{"formula": "SSbU", "sg": "P4/nmm, No. 129", "xc": "PBE", "cell volume per atom [A^3/atom]": 23.3}
{"formula": "CuMn₄S₈", "sg": "R3̄, No. 148", "xc": "r2SCAN", "formation energy from the elements [eV per atom]": -0.56}
{"formula": "Tl2InNbTe4", "sg": "I-42m", "xc": "HSE06", "computed smallest direct band-gap energy Eg,dir [eV]": 1.36}
{"formula": "orthorhombic LaO₃Sc", "sg": "Pnma, No. 62", "xc": "r²SCAN+U", "theoretical density [g/cm^3]": 5.78, "observed": "density 5.786 g/cm³ (perovskite, from unit-cell volume)"}